First-principles data

Within r2SCAN meta-GGA, the As(In)⁰ defect (site 2 of 4) in In4Al3P3As4 in P1 (42-atom cell) is found to have a mean outward shift of the defect site's first shell of neighbours of 0.005 Å and a largest shift of a host atom of 0.133 Å.

The v(Sc)⁰ defect (site 1 of 3) in lanthanum scandium oxide (LaSc3O6) in R3 (40-atom cell) was studied in HSE06 hybrid DFT, where its mean outward shift of the defect site's first shell of neighbours equals 0.185 Å and its largest shift of a host atom equals 0.628 Å.

Within r2SCAN meta-GGA, the v(Ir)⁰ defect in Ir-In compound Ir3In7 in Im-3m (40-atom cell) is found to have a mean outward shift of the defect site's first shell of neighbours of 0.077 Å and a largest shift of a host atom of 0.153 Å.

Neutral vanadium on the Ti site in Ti-V compound TiV3 in Fm-3m (32-atom cell) was studied in r2SCAN meta-GGA, where its mean outward shift of the defect site's first shell of neighbours equals -0.090 Å and its largest shift of a host atom equals 0.090 Å.

Within r2SCAN+rVV10, a neutral W-on-Se antisite (site 1 of 7) in TaW3SSe7 in Cm (24-atom cell) is found to have a mean outward shift of the defect site's first shell of neighbours of -0.193 Å and a largest shift of a host atom of 0.268 Å.

Within r2SCAN meta-GGA, a neutral Al vacancy (next to 2 As and 2 P) in Al2B4PAs5 in Cm (36-atom cell) is found to have a mean outward shift of the defect site's first shell of neighbours of -0.200 Å and a largest shift of a host atom of 0.500 Å.

Within r2SCAN meta-GGA, the v(Mg)⁰ defect in ordered Mg0.5Zn0.5TiPd2 in R-3m (32-atom cell) is found to have a mean outward shift of the defect site's first shell of neighbours of -0.073 Å and a largest shift of a host atom of 0.085 Å.

The v(B)⁰ defect (site 1 of 3) in titanium boride (Ti2B3) in Cmcm (50-atom cell) was studied in r2SCAN meta-GGA, where its mean outward shift of the defect site's first shell of neighbours equals 0.115 Å and its largest shift of a host atom equals 0.158 Å.

Within DFT (PBEsol), a neutral Ti vacancy (8-fold site) in MgTi3Co4 in R-3m (32-atom cell) is found to have a mean outward shift of the defect site's first shell of neighbours of 0.029 Å and a largest shift of a host atom of 0.097 Å.

Within r2SCAN meta-GGA, the v(Sb)⁰ defect (site 2 of 3) in calcium rhodium copper antimonide (Ca2Rh3CuSb4) in P-4m2 (30-atom cell) is found to have a mean outward shift of the defect site's first shell of neighbours of -0.031 Å and a largest shift of a host atom of 0.150 Å.

A neutral Te-on-Sb antisite in SbTeI in C2/m (36-atom cell) was studied in r2SCAN+D3(BJ), where its mean outward shift of the defect site's first shell of neighbours equals 0.013 Å and its largest shift of a host atom equals 0.229 Å.

A neutral S vacancy (site 1 of 4) in TlCr5S8 in C2/m (28-atom cell) was studied in r2SCAN meta-GGA (remark: not the ground state), where its mean outward shift of the defect site's first shell of neighbours equals 0.065 Å and its largest shift of a host atom equals 0.445 Å.

The v(Ta)⁰ defect (next to 8 Mo) in Ta-Mo compound TaMo in P4mm (24-atom cell) was studied in r2SCAN meta-GGA, where its mean outward shift of the defect site's first shell of neighbours equals -0.023 Å and its largest shift of a host atom equals 0.033 Å.

Within r2SCAN meta-GGA, the Fe(Si)⁰ defect in iron aluminum silicide (FeAlSi) in I4mm (27-atom cell) is found to have a mean outward shift of the defect site's first shell of neighbours of -0.003 Å and a largest shift of a host atom of 0.133 Å.

The v(Cd)⁰ defect (next to 2 Se and 2 Te) in PbCd3Se3Te in Pmm2 (32-atom cell) was studied in HSE06 hybrid DFT, where its mean outward shift of the defect site's first shell of neighbours equals -0.429 Å and its largest shift of a host atom equals 0.991 Å.

Within r2SCAN meta-GGA, the Va(Si)⁰ defect in vanadium molybdenum silicide (V2MoSi) in Ama2 (32-atom cell) is found to have a mean outward shift of the defect site's first shell of neighbours of 0.010 Å and a largest shift of a host atom of 0.096 Å.

Within HSE06 hybrid DFT, the Be(Zn)⁰ defect (site 3 of 6) in beryllium lead zinc sulfide (BePbZn6S8) in Cm (32-atom cell) is found to have a mean outward shift of the defect site's first shell of neighbours of -0.177 Å and a largest shift of a host atom of 0.390 Å.

The Ni(Fe)⁰ defect (next to 2 Co and 10 Ni) in Fe-Co-Pt-Ni compound Fe3Co2PtNi6 in Pmm2 (48-atom cell) was studied in r2SCAN meta-GGA, where its mean outward shift of the defect site's first shell of neighbours equals -0.009 Å and its largest shift of a host atom equals 0.015 Å.

Within r2SCAN meta-GGA, the Sb(As)⁰ defect (site 2 of 2) in In6P2As3Sb in P-4m2 (24-atom cell) is found to have a mean outward shift of the defect site's first shell of neighbours of 0.121 Å and a largest shift of a host atom of 0.124 Å.

The v(Mg)⁰ defect in ordered Mg0.25Cd0.5Hg0.25S in Pm (32-atom cell) was studied in r2SCAN meta-GGA, where its mean outward shift of the defect site's first shell of neighbours equals -0.057 Å and its largest shift of a host atom equals 0.138 Å.

Within DFT (PBEsol), the Ir(Nb)⁰ defect in Nb-Ir-Ni compound NbIrNi4 in F-43m (24-atom cell) is found to have a mean outward shift of the defect site's first shell of neighbours of -0.011 Å and a largest shift of a host atom of 0.021 Å.

Within DFT (PBEsol), the v(Pt)⁰ defect in Fe-Ir-Pt compound FeIr6Pt in P4/mmm (32-atom cell) is found to have a mean outward shift of the defect site's first shell of neighbours of -0.051 Å and a largest shift of a host atom of 0.057 Å.

A neutral Zn vacancy in TiNbZn2 in P4/mmm (32-atom cell) was studied in r2SCAN meta-GGA, where its mean outward shift of the defect site's first shell of neighbours equals -0.012 Å and its largest shift of a host atom equals 0.062 Å.

Within r2SCAN meta-GGA, the Ti(Ir)⁰ defect in Ti-Cr-Ir compound Ti2CrIr in P4/mmm (32-atom cell) is found to have a mean outward shift of the defect site's first shell of neighbours of 0.032 Å and a largest shift of a host atom of 0.092 Å.